DFT results

compound & space group & functional & remark & bulk over shear modulus & longitudinal sound speed [km/s] & transverse sound speed [km/s] & mean sound speed [km/s] & Debye temperature [K] & minimum lattice thermal conductivity [W/(m K)] \\
\hline
Ba2NbO3N & Immm & r2SCAN meta-GGA & - & 1.95 & 5.67 & 3.13 & 3.48 & 410 & 1.0 \\
Ti3TaS8 & R-3m, rhombohedral & r2SCAN+rVV10 & metallic, and in good metals electrons carry most of the heat & 1.83 & 4.27 & 2.40 & 2.67 & 294 & 0.69 \\